First-principles data

[r2SCAN+rVV10] monoclinic Ca5PbBr12 (calcium lead bromide) (No. 12): electron mass (along a) = 1.1 m_e, electron mass (along b) = 1.1 m_e, electron mass (normal to the ab plane) = 8.7 m_e
[r2SCAN+rVV10] triclinic C8H9BrF3NO (No. 1): electron mass (at 13° from the normal to the ac plane) = 1.3 m_e, electron mass (along a) = 7.9 m_e
[r2SCAN+rVV10] rhombohedral Na2TlTbCl6 (sodium thallium terbium chloride) (No. 146): electron mass (in the ab plane) = 5.4 m_e, electron mass (along c) = 2.9 m_e
[r2SCAN+rVV10] orthorhombic BrDyPo (No. 59): electron mass (along b) = 0.48 m_e, electron mass (along a) = 0.78 m_e, electron mass (along c) = 1.5 m_e
[r²SCAN] FrH2AsO4 (Fdd2): electron mass (along b) = 0.43 m_e, electron mass (along a) = 0.44 m_e, electron mass (along c) = 0.50 m_e
[r²SCAN] tetragonal BaO4Te (No. 88): electron mass (in the ab plane) = 0.57 m_e, electron mass (along c) = 0.52 m_e
[r2SCAN+rVV10] C15H10N2O2S (Cc): electron mass (at 15° from the normal to the ab plane) = 16 m_e, electron mass (along b) = 22 m_e, electron mass (at 15° from a) = 43 m_e
[r2SCAN+U] rhombohedral Ca3CoScO6 (calcium cobalt scandium oxide) (No. 167): electron mass (in the ab plane) = 7.7 m_e, electron mass (along c) = 7.2 m_e
[r2SCAN+U] monoclinic FeLi4O6Si (No. 5): electron mass (along b) = 8.1 m_e, electron mass (at 10° from [101]) = 11 m_e, electron mass (at 9° from [10−1]) = 14 m_e
[r2SCAN+rVV10] triclinic LiAu2Br5 (lithium gold bromide) (No. 1): electron mass (at 19° from [1−10]) = 0.79 m_e, electron mass (at 5° from c) = 3.8 m_e, electron mass (at 15° from the normal to the bc plane) = 11 m_e
[r2SCAN+rVV10] monoclinic SSe (No. 5): electron mass (at 24° from c) = 0.29 m_e, electron mass (at 24° from the normal to the bc plane) = 2.2 m_e, electron mass (along b) = 3.4 m_e
[r²SCAN] monoclinic KNaO5Si2 (No. 14): electron mass (normal to the bc plane) = 0.48 m_e, electron mass (along c) = 0.48 m_e, electron mass (along b) = 0.49 m_e
[r²SCAN] Ba2Mg7F18 (P-1): electron mass (at 12° from [11−1]) = 0.51 m_e, electron mass (across that direction) = 0.52 m_e
[r²SCAN] orthorhombic CuMg14ZnO16 (copper magnesium zinc oxide) (No. 47): electron mass (along a) = 1.4 m_e, electron mass (along b) = 8.7 m_e
[r²SCAN] Ca2ScRuO6 (P21/c): electron mass (along b) = 0.59 m_e, electron mass (along a) = 0.83 m_e
[r2SCAN+U] monoclinic NbVO4 (niobium vanadium oxide) (No. 14): electron mass (at 7° from a) = 1.6 m_e, electron mass (at 7° from the normal to the ab plane) = 9.5 m_e, electron mass (along b) = 15 m_e
[r2SCAN+rVV10] orthorhombic ordered NaBr0.8Cl0.2 (No. 71): electron mass (along b) = 0.34 m_e, electron mass (along c) = 0.34 m_e, electron mass (along a) = 0.35 m_e
[r2SCAN+rVV10] orthorhombic Rb2PtS2 (rubidium platinum sulfide) (No. 71): electron mass (along a) = 0.43 m_e, electron mass (along b) = 0.95 m_e, electron mass (along c) = 11 m_e
[r2SCAN+U] monoclinic CoCu2O5Si (No. 12): electron mass (along a) = 5.7 m_e, electron mass (along b) = 8.8 m_e
[r2SCAN+rVV10] GaC3H7S2 (P-1): electron mass (at 17° from [1−1−1]) = 0.53 m_e, electron mass (at 3° from [11−1]) = 0.73 m_e, electron mass (at 20° from [1−11]) = 2.1 m_e
[r2SCAN+U] NaMnF3 (Pnma): electron mass (along c) = 0.54 m_e, electron mass (along a) = 0.54 m_e, electron mass (along b) = 0.55 m_e
[r²SCAN] hexagonal CdOSeSr (No. 186): electron mass (in the ab plane) = 0.21 m_e, electron mass (along c) = 0.27 m_e
[r²SCAN] Gd3NiAlS7 (P63): electron mass (in the ab plane) = 8.7 m_e, electron mass (along c) = 5.3 m_e
[r²SCAN] CaY2O4 (Pnma): electron mass (along b) = 0.76 m_e, electron mass (along c) = 0.92 m_e, electron mass (along a) = 1.4 m_e